Calculated properties

GGA-PBEsol predicts that PtCu (space group P6₃/mmc) has a lattice constant a of 2.696 Å, a lattice constant c of 8.528 Å, a density of 16.00 g/cm³, a mean distance to the nearest neighbour of 2.640 Å and a mean distance from Pt to its 12 nearest neighbours of 2.668 Å. Experiment gives PtCu (rhombohedral mineral, R-3m) a density of 15.63 g/cm³ (calculated from X-ray cell).